| formula | system | theory | remark | result |
|---|---|---|---|---|
| metal-to-metal interface of fcc Ir(111) with an interfacial S dose of 12.1 × 10¹⁴ at/cm² | bottom-to-top order, close-packed directions parallel, both leads aligned | r²SCAN | an idealized interface | mean Bader charge of the interlayer's S atoms -0.25 e; nearest-neighbour S–Ir spacing (minimum) 2.24 Å |
| the bcc Mo(110) / 12.5 S atoms per nm² / bcc Mo(110) junction | listed from the bottom up, close-packed rows parallel | r²SCAN | an idealized interface | mean Bader charge of the interlayer's S atoms -0.91 e; nearest-neighbour S–Mo spacing (minimum) 2.35 Å |